Formula; Space group; Case; Functional; Magnetization M [μB per atom]
Co2Ag3Al; P2/m, monoclinic; at the lattice parameters of Co2Ag3Cu; LDA; 0.42
RhCo3; P21/m; -4.5% biaxial strain in the (100) plane, other dimensions held; LDA; 0.94
CoPtCu6; P-6m2, hexagonal; biaxial ε∥ = -0.75%, (0001) plane; PBE; 0.19
Mn3Pb2O9; Cc; -; r²SCAN; 0.50
CsNa2CoF5; P4/mbm, tetragonal; -; PBE+U; 0.33
MnFe2; Cmmm, orthorhombic; biaxial ε∥ = +0.5%, (001) plane; LDA; 1.66
manganese phosphorus trisulfide (MnPS3); C2/m, monoclinic; biaxial ε∥ = +0.8%, (001) plane; HSE06; 0.00
BaSr3Ni4F16; Cm, monoclinic; -; PBE+U; 0.00
CoCu; Cmmm, orthorhombic; external pressure of 5 GPa; vdW-DF-cx; 0.78
HfNbTi2O8; Cmm2, orthorhombic; +2% [100] uniaxial strain; PBE; 0.06
VPtTe4; P2/m, monoclinic; biaxial ε∥ = +1.5%, (100) plane; PBE+D3(BJ); 0.28
MnCrOS; Pm, monoclinic; -; PBE; 0.02
wurtzite manganese(II) oxide; -; ferromagnetically ordered; AM05; 2.50
MnGa; P4/mmm; on the lattice of TiGa; PBE; 1.57
Co6Cu; P-3m1, trigonal; -; LDA; 1.31
CoC2N2S2; -; 2D sheet; PBEsol; 0.14